* α-cristobalite SiO2(101) surface with 4.9 single silanol groups per nm², band of the O-H stretch of weakly hydrogen-bonded OH bonded to Si (the higher in wavenumber of 2 such; 2 modes per cell) at the reacting site before the step O-H* + HfCp(NMe2)3 → O-Hf(C5H5)(NMe2)2* + HNMe2, 1.6 nm² per periodic cell: PBEsol (remark: such values missed their lab check in r2SCAN+rVV10) harmonic band position averaged over modes with intensities as weights 3589 cm-1